According to r²SCAN+SOC, the Ti_{Ga}^{0} defect in hexagonal Ti3Ir2Ga3 [P-62m, hexagonal] (pure-element reservoirs, 24-atom supercell) (remark: doubtful: it includes the strain energy of another functional's geometry) has an energy of formation of 0.9 eV.
At the PET-OMAD-S (machine-learned potential) level, the Va_{Nb}^{0} defect in orthorhombic NbRu3Ni2Al4 [Amm2, orthorhombic] (pure-element reservoirs, 40-atom supercell) shows an energy of formation of 1.8 eV.
According to SevenNet-0 (machine-learned potential), a neutral Sb-on-Pd antisite in PdCu4Sb [F-43m] (24-atom cell, from the pure elements) has an energy of formation of 1.1 eV.
According to r²SCAN, the Va_{Ag}^{0} defect (site 1 of 3) in monoclinic MgAg3 [C2/m, monoclinic] (Ag-rich limit, 32-atom supercell) has an energy of formation of 0.9 eV.